C11b WSi₂ (114)[11̄0] symmetric tilt grain boundary containing interstitial C, solute coverage of one atom per 0.82 nm² by PBEsol (remark: not checked against measurements) => segregation energy at the most stable site, relative to an interstitial site in bulk WSi₂ (negative = favourable) -2.81 eV